Simulation summary

PBE+U run on monoclinic sodium nickel dioxide finished: formation energy = -1.3 eV per atom
r2SCAN+D4 run on H4B2O4 (hypodiboric acid) [No. 14] finished: formation energy = -1.4 eV per atom [experimental value: H4B2O4 (phase not stated): formation enthalpy = -335.6 kcal/mol (single crystal, 298 K, reaction calorimetry)]